Simulation summary

Task: estimate the LDA against the same mixture relaxed again result for orthorhombic YCuO₃ [Pbcm] (compare: mixture).
Answer: formation energy with respect to competing phases (LDA) 9 meV per atom

Q: What does LDA against the same mixture relaxed again give for Ti6SnN3 [Cmcm] (compare: mixture)?
A: The formation energy with respect to competing phases (LDA) is 34 meV per atom.